First-principles data

We ran rev-vdW-DF2 on the neutral Rh$_{Au}$ defect (site 1 of 2) in Ba$_{8}$RhAu$_{4}$ (space group R$\bar{3}$m, #166) (periodic cell with 26 atoms) and found that its D(E) averaged from about 0.4 eV below to about 0.4 eV above E$_{F}$ is 0.716 states/eV per atom. When a (100)-oriented Hf$_{2}$TaSi$_{2}$ surface (space group P4/mbm, #127) (10.2 Å slab) is calculated with PBEsol, the surface energy σ is 2.9 J/m². We ran r2SCAN on Cs$_{2}$Br$_{2}$Cl$_{3}$F (space group P3m1, #156) and found that its formation energy is -1.4 eV atom⁻¹. We ran r2SCAN on Zn substituting for Ge (site 1 of 2) in Ge3N4 (space group P31c) (1 in 12) and found that its total magnetic moment per cell is 2 Bohr magnetons and its largest on-site spin moment is 0.524 Bohr magnetons. We ran HSE06 on PbGeSn$_{2}$Se$_{3}$Te (space group Amm2, #38) (remark: doubtful: it includes the strain energy of another functional's geometry) and found that its formation energy is -0.3 eV atom⁻¹. We ran optB88-vdW on Au substituting for Pt in BaPtCu (space group P-6m2) (1 in 8) and found that its D(E) averaged from about 0.4 eV below to about 0.4 eV above E$_{F}$ is 0.413 states/eV per atom. We ran r2SCAN on LaAu$_{2}$GaSn (space group P4/nmm, #129) and found that its D(E) averaged from about 0.2 eV below to about 0.2 eV above E$_{F}$ is 0.357 states/eV per atom. We ran HSE12s on the (11-20) surface of Pd2NiAu (space group R-3m) (4.1 Å film) (remark: doubtful: the run may have ended in a false, metastable or unconverged electronic or spin state) and found that its magnetic moment per atom is 0.4 Bohr magnetons per atom. When a (10$\bar{1}$1)-oriented Ti$_{7}$Co$_{6}$ surface (space group R$\bar{3}$m, #166) (4.2 Å slab) is calculated with PBEsol, the D(E) averaged from about 0.2 eV below to about 0.2 eV above E$_{F}$ is 1.369 states/eV per atom, the near-E$_{F}$ spin polarization is -4.37 % and the largest on-site spin moment is 0.793 Bohr magnetons. We ran r2SCAN+D3(BJ) on Bi2Sb2SeTe5 (space group P2/m) and found that its formation energy is -0.2 eV atom⁻¹. When the neutral Va$_{O}$ defect (2-fold site) in Al$_{3}$PO$_{7}$ (space group R3m, #160) (pure-element reservoirs, 33-atom supercell) is calculated with HSE06 (remark: doubtful: two programs disagree under PBEsol), the ΔE$_{f}$ is 5.0 eV. When MgCd$_{3}$STe$_{3}$ (space group R3m, #160) is calculated with LDA (remark: doubtful: it includes the strain energy of another functional's geometry), the formation energy is -0.5 eV atom⁻¹. When a (010)-oriented Na$_{2}$ZrSe$_{3}$ surface (space group C2/m, #12) (12.0 Å slab) is calculated with r2SCAN (remark: doubtful: it includes the strain energy of another functional's geometry), the surface energy σ is 0.7 J/m². When Mg$_{3}$RuPd$_{2}$In$_{3}$ (space group P$\bar{6}$2m, #189) is calculated with PBEsol, the formation energy is -0.3 eV atom⁻¹. We ran r2SCAN on ScCu$_{2}$Ga$_{3}$ (space group P6/mmm, #191) and found that its a-axis length is 5.147 Å, its unit-cell parameter c is 4.003 Å, its mass density is 6.893 g/cm³, its mean NN distance is 2.573 Å and its average distance d$_{avg}$ from Ga to the 8 nearest atoms is 2.533 Å. We ran PBEsol on La$_{5}$P$_{4}$As (space group Immm, #71) and found that its Debye temperature Θ$_{D}$ from the average sound velocity is 316.2 K. When Pt6Zn8Al (space group R-3) is calculated with PBEsol, the D(E) averaged from about 0.4 eV below to about 0.4 eV above E$_{F}$ is 0.377 states/eV per atom, the VRH shear modulus G is 33.37 GPa, the Young's modulus (Voigt–Reuss–Hill average) is 93.13 GPa, the c$_{11}$ is 199.0 GPa, the c$_{12}$ is 122.9 GPa and the c$_{13}$ is 107.9 GPa. We ran PBEsol on Ta$_{16}$AlGa (space group C2/m, #12) and found that its formation energy is 0.0 eV atom⁻¹. When Pt$_{2}$Cu$_{5}$Ge (space group Pbam, #55) is calculated with r2SCAN, the atomic volume is 13 Å³/atom. When NaHgSe (space group C2/m, #12) is calculated with HSE12, the CBM effective mass is 0.24 m_0. We ran r2SCAN on a (100)-oriented LaPdCuSn$_{2}$ surface (space group P4/nmm, #129) (9.0 Å slab) and found that its D(E) averaged from about 0.2 eV below to about 0.2 eV above E$_{F}$ is 0.608 states/eV per atom. When Sr$_{3}$CuPtO$_{6}$ (space group C2/c, #15) is calculated with HSE06 (remark: not the ground state; doubtful), the theoretical largest gap near E$_{F}$ is 3.021 eV. When the neutral Va$_{O}$ defect (next to 2 Nb) in Ca$_{2}$Nb$_{3}$O$_{8}$ (space group C2/m, #12) (pure-element reservoirs, 26-atom supercell) is calculated with MACE-MPA-0 (machine-learned potential), the ΔE$_{f}$ is 5.5 eV. When a (10$\bar{1}$0)-oriented Ti$_{6}$ZnAs$_{2}$ surface (space group P$\bar{6}$2m, #189) (11.9 Å slab) is calculated with HSE06 (remark: doubtful: it includes the strain energy of another functional's geometry), the surface energy σ is 2.1 J/m².